According to ωB97M-V/SMD//B3LYP-D4 with no outer waters, [Rh(C$_2$H$_3$N$_3$)(H$_2$O)$_5$]³⁺ in aqueous solution (octahedral, singlet, ligand bound by 1 ring N, protonated at ring N; ligand, in any protonation state: 1,2,4-triazole) has an intrinsic atomic orbital charge on Rh of 1.39 e, an intrinsic atomic orbital charge on the 1,2,4-triazole ligand of 0.42 e, a mean intrinsic atomic orbital charge per water ligand of 0.24 e and an intrinsic atomic orbital charge on the most positive H of 0.456 e.